DFT results

Mo substituting for Si in β-SiC (3C polytype, charge +1, spin 1/2, about D2d symmetry, nucleus: Si with 4 C at 1.88 to 1.89 Å, 6.18 Å from the atom with the most spin, mean of 8 alike) was studied in r2SCAN on HSE06 geometries (remark: the isotropic part lacks core polarization), where its Si-29 contact hyperfine constant equals -1.96 MHz and its ²⁹Si dipolar hyperfine coupling T (A∥ = a_iso + 2T) equals -0.15 MHz. Within r2SCAN meta-GGA, antipolar orthorhombic (Pbca) Hf0.75Zr0.25O2 with Sc on 6.25% of the cation sites and compensating vacancies on 1.56% of the O sites (stress-free, one quasi-random Hf23Zr7Sc2O63 cell) (remark: not checked against measurements) is found to have an energy referenced to the polar Pca21 structure of -12.8 meV per formula unit. A C atom (in C7H12HfNO; bonded to H, 2 C and Hf; one of 5 alike) of the adsorbed product of the step O-Hf(C5H5)(NMe2)2* + H2O → O-Hf(C5H5)(NMe2)(OH)* + HNMe2 (earlier: HfCp(NMe2)3 binds at O-H and loses NMe2 as HNMe2) on hydroxylated (0001) slab of hexagonal La2O3 (OH coverage: 10.0 nm⁻²) (areal coverage of 0.83 per square nanometer) was studied in r2SCAN ΔSCF on r2SCAN+rVV10 geometries (remark: not checked against measurements; one of several forms of this termination; the surface is metastable, as it has a lower form; the product may have lower forms), where its initial-state part of the C 1s shift (relative to C bonded to H, 2 C and Hf in gaseous HfCp(NMe2)3) equals -0.73 eV. an O vacancy with 2 N in place of 2 O beside it near the interface of orthorhombic Hf0.5Zr0.5O2(100) on amorphous SiO2 (0.3 Å deep in the o-phase Hf0.5Zr0.5O2, relative to interface 1) was studied in HSE06 hybrid DFT (remark: one site in one model; a metastable level; this method missed its lab check), where its ε(-1/-2) − E_VBM (orthorhombic Hf0.5Zr0.5O2) equals 3.70 eV. Within optB88-vdW//rev-vdW-DF2, the reaction NiCp(NO)* → Ni(Cp)* + NO* on Ni-terminated δ-Ni2Si(100) (axes b < a < c) precovered with 4.8 I per nm² (surface cell area 1.05 nm²) (remark: the same calculation in rev-vdW-DF2 missed its lab check on clean surfaces' barriers; no saddle was found on the path; it binds differently on the clean surface) is found to have a change in peak energy of the proposed reaction pathway from the clean surface, both referenced to the gas phase of 1.03 eV. an O vacancy with added F near the interface of Al2O3 on cation-terminated In0.5Ga0.5As(001) (0.1 Å into the In0.5Ga0.5As from interface 1, the upper cation-terminated (001) face of In0.5Ga0.5As against Al2O3) was studied in TASK (remark: one site in one model; a metastable level in HSE06; includes a wider rearrangement of the stack; the same calculation in HSE06 missed its lab check), where its Et − Ev (0/-1), In0.5Ga0.5As equals 0.60 eV. Within rev-vdW-DF2, the band of the antisymmetric Mo-Cl stretch of Cl bonded to Al and Mo (mixed with the antisymmetric Al-Mo stretch of Mo bonded to four Al and four Cl; Al-Cl stretch of Cl bonded to Al and Mo; one mode per cell) at the reacting site after the step MoCl5 → MoCl4* + Cl* on bare Al(111) (1.1 nm² cell) (remark: the product may have lower forms) is found to have an average bond length for the stretching mode of 2.428 angstrom. Within HSE06 hybrid DFT, Te substituting for O in wurtzite ZnO (charge +1, spin 1/2, about C1 symmetry, nucleus: O with 4 Zn at 1.94 to 2.00 Å, 3.37 Å from the atom with the most spin) is found to have an isotropic hyperfine interaction with the oxygen-17 nucleus of -18.6 MHz, a uniaxial hyperfine constant b of the oxygen-17 nucleus (A∥ = a + 2b) of -9.49 MHz, a CQ(¹⁷O) of -0.94 MHz, a η_EFG of 0.27, a net spin within the atom's Voronoi cell of 0.059 electrons and a local s-channel spin population (PAW-sphere projection) of 0.003 electrons. Within r2SCAN with HSE06 band edges, Re on Zn's site in Zn2SnO4 (space group P4122) (on the 4a site with 6 O neighbours at a mean 2.13 Å, in the growth that favours it most, with chemical potentials relative to the elements of 0 eV for Re and -0.82 eV for Zn) (remark: not checked against measurements) is found to have a formation energy in the +2 charge state with the Fermi level at the valence band maximum of -4.04 eV and a midgap formation energy of -0.76 eV. the reaction Ru(dmbd)(CO)3* → Ru(dmbd)(CO)2* + CO* on Al-terminated RuAl(100) precovered with 4.3 C2H5 per nm² (1.61 nm² cell, dmbd: 2,3-dimethylbutadiene) was studied in harmonic transition-state theory on optB88-vdW//rev-vdW-DF2 (remark: the same calculation in rev-vdW-DF2 missed its lab check on clean surfaces' barriers; the saddle has no imaginary mode on a rigid slab; may be too fast, as any rise to the separated fragments isn't counted), where its decadic logarithm of the forward rate coefficient in s⁻¹ at 200 °C equals -1.5, its decadic logarithm of the forward rate coefficient in s⁻¹ at 300 °C equals 0.4, its decadic logarithm of the forward rate coefficient in s⁻¹ at 400 °C equals 1.8 and its base-10 logarithm of the reaction probability per incident gas molecule at 300 °C, if not blocked by the layer equals -11.0. Within PBEsol on rescaled r2SCAN geometries, a free-standing 0.72 nm thick (100) film of Ta2Si (space group I4/mcm) (7 atomic layers, both faces Si-terminated, 300 K, current along [001]) (remark: not checked against measurements) is found to have a ballistic-limit G/W of 8.17 G₀/nm, a ballistic conductance normalised to cross-sectional area of 0.884 ×10¹⁵ S/m², a specific ballistic conductance (G/A) divided by its bulk value of 1.76 and a ratio of electrical conductivity to that of the bulk for a common constant relaxation time of 1.92. An ordered monolayer of the sulfonic acid C8H18O3S (R-SO3H → RSO3* + ½ H2, R = octyl) on Pt(111) (clean surface) was studied in r2SCAN+rVV10 on rev-vdW-DF2 geometries (remark: not checked against measurements; a small difference, which magnifies errors; at one density or more, includes a rearrangement of the surface), where its ΔE per added molecule (3.75 → 4.28 molecules/nm², ΔE < 0 favorable) equals -2.2 eV and its ΔE per added molecule (4.28 → 5.00 molecules/nm², ΔE < 0 favorable) equals -0.7 eV. A Ga atom (with a share of the trapped electrons; neighbours O at 1.86, 1.89 and 1.96 Å; nearest metal Ga at 2.49 Å; 1.52 Å from the defect) at an O vacancy (charge 0; the missing O was bonded to 3 Ga; nearest metals Ga at 1.5 Å, Ga at 1.7 Å, Ga at 2.4 Å, Ga at 3.1 Å and Ga at 3.4 Å) in amorphous gallium zinc oxide with an atomic Ga:Zn ratio of 5:1 was studied in HSE06 ΔSCF on r2SCAN geometries (remark: not checked against measurements; a learned potential made the glass), where its Ga 2p XPS binding energy shift vs. the mean over Ga atoms in the defect-free film equals -0.40 eV. A surface Hf atom (bonded to 4 O and 2 F, and to Cl of the adsorbate; 3.3 Å below the adsorbate-free surface's top heavy atom) beside reacted SiCl4 (split into Cl3Si (on O) and Cl (on Hf)) on amorphous HfO2 with 6.7 F per nm² (coverage 0.84 per nm²) was studied in r2SCAN ΔSCF on r2SCAN+rVV10 geometries (remark: its lab check passed, but had no case like this; one small patch, and a learned potential made the glass; the surface is metastable, as it has a lower form; its calibration, in a metal, may not carry over; other products may be lower; less sure for a transition metal in a compound), where its binding energy Eb of the hafnium 4f7/2 level with respect to the vacuum level of the surface without adsorbates (calibrated to one measured line) equals 22.49 eV. CH3CH2I* → C2H5* + I* on Mo(110) with 5.3 × 10¹⁴ I atoms/cm² present beforehand (surface cell area 1.12 nm²) was studied in harmonic transition-state theory on rev-vdW-DF2 (remark: this method missed its lab check on clean surfaces' barriers; any barrier to entering the layer is left out), where its base-10 logarithm of the reaction probability per incident gas molecule at 300 °C, if not blocked by the layer equals -2.1. Within HISS, Ag substituting for Si in zinc-blende SiGe (ordered-alloy cell, N↑ − N↓ equivalent to 1 μB with defect charge 0 and 2 μB with defect charge -1) (remark: the spin is unsure; such values missed their lab check) is found to have a reorganisation energy λ for q = 0, starting at the q = -1 equilibrium geometry of 0.10 eV, a mean number of phonons emitted (Huang–Rhys factor) on relaxing in charge state 0 from the charge -1 geometry of 6.6, an effective phonon energy ħΩ in charge state 0, along the 0/-1 configuration coordinate of 16 meV, a reorganisation energy λ for q = -1, starting at the q = 0 equilibrium geometry of 0.12 eV, a mean number of phonons emitted (Huang–Rhys factor) on relaxing in charge state -1 from the charge 0 geometry of 7.3 and an effective phonon energy ħΩ in charge state -1, along the 0/-1 configuration coordinate of 17 meV. Within r2SCAN with a full core hole, an O atom (neighbours Ga at 1.83 Å (which has 4 O), Ga at 1.94 Å (5 O), Zn at 2.25 Å (5 O), In at 2.38 Å (6 O); 2.39 Å from the defect) at an O vacancy (charge +2; the missing O was bonded to 2 Ga and 1 Zn; nearest metals Zn at 1.6 Å, Ga at 2.4 Å, Ga at 2.7 Å, Zn at 3.5 Å and Ga at 3.5 Å) in amorphous indium gallium zinc oxide with an atomic ratio of In:Ga:Zn = 2:3:1 (remark: such values missed their lab check; a learned potential made the glass) is found to have a shift in the O K-edge absorption threshold with respect to the same atom without the defect of 0.17 eV and an E_centroid(with defect) − E_centroid(without defect) for the same atom's O K-edge absorption of -0.32 eV. Within r2SCAN meta-GGA, a P vacancy with added H near the interface of Al2O3 on In-terminated InP(001) (distance into InP from interface 1: 2.0 Å (upper cation-terminated (001) face of InP, Al2O3 overlayer)) (remark: one site in one model; includes a wider rearrangement of the stack; not checked against measurements) is found to have a binding energy of H (positive for bound) referenced to the H interstitial 9.1 Å deep in InP, EF at midgap of InP of 0.77 eV and a hydrogen binding energy (> 0 if bound) relative to the interstitial 9.1 Å within InP, EF at the CBM of InP of 1.60 eV. Within r2SCAN+rVV10, the reaction Se-Se + H2 → Se-H + H-Se of one molecule with one Se-Se bond in a-GeSe2 (at one 2.31 Å bond picked for a low transition state and for a low product, with the attacked Se bonded to 1 Se and 1 Ge, and the leaving Se to 1 Se and 1 Ge at an angle of 100° to the bond, with the molecule beside it, before it reacts) (remark: a learned potential made the glass) is found to have an attacked-Se Bader charge of -0.17 e, a Bader effective charge of the departing Se atom of -0.20 e, a Bader charge of the molecule's attacking hydrogen of -0.02 e and an AIM charge on the hydrogen atom being transferred of 0.00 e. Within HSE06-D3(BJ) on r2SCAN+rVV10 geometries, one N2 molecule on free-standing 1L 1H-WS2 with a closest-spaced pair of S vacancies, one in the upper and one in the lower face (remark: r2SCAN+rVV10 missed its lab check on the few such cases measured; one such state, which may not be the lowest) is found to have an E(dissociated, chemisorbed) − E(free gas + sheet) of -2.69 eV. the reactant complex of the gas-phase reaction Mo(MeCp)(CO)(NO) + Si(CH3)(OSiH3)3 → Mo(Si(OSiH3)3)(MeCp)(CH3)(CO)(NO) (singlet; second reactant: a molecular model of a methyl; surface modeled: a low-k organosilicate) was studied in ωB97X-D3(BJ), where its molar entropy at 298 K and 1 bar referenced to the isolated reactants equals -218.5 J/(mol K), its length of the additional Mo-Si bond between the two reactants equals 2.47 angstrom, its order of the additional molybdenum-silicon bond between the two reacting species from Mayer analysis equals 0.76, its length of the additional Mo-H bond between the two reactants equals 1.73 angstrom, its order of the additional molybdenum-hydrogen bond between the two reacting species from Mayer analysis equals 0.59 and its Hirshfeld fragment charge (first reactant) equals 0.20 e. perovskite CaTiO3 with 1 W for Ti and 1 Ca vacancy in 8 formula units (lowest arrangement found, stress-free, space group P1, pseudocubic axes a ≤ b ≤ c) was studied in GGA-PBEsol (remark: not checked against measurements; the perovskite cell's tilts and polarity may come from its cation order; includes local shifts around the defects), where its average a-axis polar displacement of titanium atoms equals 0.040 angstrom, its average polar shift of Ti in the b direction equals 0.035 angstrom and its site-averaged Ti polar displacement δc equals 0.065 angstrom. Within PBEsol on HSE06 geometries, Ga substituting for Si adjacent to Li in an interstitial position in low quartz (SiO2) (defect charge -1, electron spin 1/2, point symmetry ~C1) (remark: this charge is never the stable one) is found to have a N↑ − N↓ summed over all Ga atoms of 0.41 electrons, a N↑ − N↓ summed over all Li atoms of 0.01 electrons, a N↑ − N↓ summed over all O atoms of 0.53 electrons and a N↑ − N↓ summed over all Si atoms of 0.06 electrons. Ba substituting for Li in LiNbO3-type LiTaO3 (at the chemical-potential limit giving the lowest formation energy, Δμ(Ba) = -2.61 eV, Δμ(Li) = -1.27 eV (elemental references)) was studied in r2SCAN with HSE06 band edges (remark: not converged with the cell's size; not checked against measurements), where its formation energy in the +1 charge state with the Fermi level at the valence band maximum equals -1.23 eV and its midgap formation energy equals 1.48 eV.